| Formula | Space group | Functional | Result |
|---|---|---|---|
| NbVMo4 | P4/mmm | DFT-r2SCAN | mean Bader basin volume (Nb) 14.6 Å³; mean Bader basin volume (V) 11.1 Å³; mean Bader basin volume (Mo) 16.9 Å³ |
| KNH2SO3 (potassium sulfamate) | #57 | DFT-r2SCAN | mean Bader basin volume (K) 19.9 Å³; mean Bader basin volume (N) 15.8 Å³; mean Bader basin volume (H) 3.2 Å³; mean Bader basin volume (S) 4.0 Å³; mean Bader basin volume (O) 18.1 Å³ |
| Sr3SmRhO6 | R-3c | DFT-r2SCAN | mean Bader basin volume (Sr) 16.3 Å³; mean Bader basin volume (Sm) 15.9 Å³; mean Bader basin volume (Rh) 11.6 Å³; mean Bader basin volume (O) 13.8 Å³ |
| Bi8La10O27 | #1 | DFT-r2SCAN | mean Bader basin volume (La) 18.7 Å³; mean Bader basin volume (Bi) 26.3 Å³; mean Bader basin volume (O) 15.5 Å³ |
| Ta2CaBaO7 | #71 | DFT-r2SCAN | mean Bader basin volume (Ba) 24.9 Å³; mean Bader basin volume (Ca) 11.6 Å³; mean Bader basin volume (Ta) 9.0 Å³; mean Bader basin volume (O) 14.3 Å³ |
| HfSe2IBr | #2 | r2SCAN+rVV10 | mean Bader basin volume (Hf) 13.1 Å³; mean Bader basin volume (Se) 29.6 Å³; mean Bader basin volume (I) 42.6 Å³; mean Bader basin volume (Br) 32.6 Å³ |
| FeLa3 | #63 | DFT-r2SCAN | mean Bader basin volume (La) 32.5 Å³; mean Bader basin volume (Fe) 28.2 Å³ |
| Bi2Ag6Ba | #123 | r2SCAN+rVV10 | mean Bader basin volume (Ba) 29.7 Å³; mean Bader basin volume (Ag) 19.6 Å³; mean Bader basin volume (Bi) 34.3 Å³ |